OFR2 run on Au₂Ag in Cmcm, No. 63, (100) slab, 10.2-Å-thick slab finished: vacuum work function = 4.7 eV
r²SCAN+D4+SOC run on Hg₂Zn₅S₄Se₃ in Cm, No. 8, neutral Hg vacancy (next to 1 S and 3 Se), vs. pure elements, 42 atoms/cell (remark: doubtful: it includes the strain energy of another functional's geometry) finished: E_f = 1.5 eV
EV93 run on Sc₃Te₄ in C2/m, No. 12 finished: near-Fermi-level density of states (DOS, window half-width ≈ 0.2 eV) = 0.517 states/eV per atom
HSE06 hybrid DFT run on Sr₂Ag₄Zn₃In in P4̄m2, No. 115, neutral Zn vacancy (4-fold site), 30-site supercell finished: near-Fermi-level density of states (DOS, window half-width ≈ 0.4 eV) = 0.401 states/eV per atom
vdW-DF-cx run on FeCo6Ga3 in P21/m, (010) surface, 8.0 Å film finished: vacuum work function = 4.7 eV
r²SCAN+SOC run on AgAl in P4/mmm, No. 123, (100) slab, 10.0-Å-thick slab (remark: doubtful) finished: near-Fermi-level density of states (DOS, window half-width ≈ 0.2 eV) = 0.306 states/eV per atom
SOGGA11 run on In₆GaPAs₆ in P1, No. 1, neutral In vacancy (site 4 of 6), 42-site supercell finished: cell spin magnetic moment = 1.006 μB, largest atomic spin magnetic moment = 0.257 μB
r²SCAN+SOC run on BaMgAu₂Ga in I4̄m2, No. 119 finished: near-Fermi-level density of states (DOS, window half-width ≈ 0.2 eV) = 0.467 states/eV per atom